Calculated properties

We ran LDA on Nb2CoIr5 (I4/mmm) (remark: doubtful: it includes the strain energy of another functional's geometry) and found that its energy of mixing from NbIr3 and NbCo3 in the Pm-3m structure is 19.14 meV/atom.